Calculated properties

We ran r²SCAN on Mn3Co4Ge [I4/mmm] and found that its density is 8.55 g/cm³, its energy above competing phases is 37 meV/atom, its cohesive energy is 4.25 eV/atom and its states at Fermi level is 0.63 per eV per atom.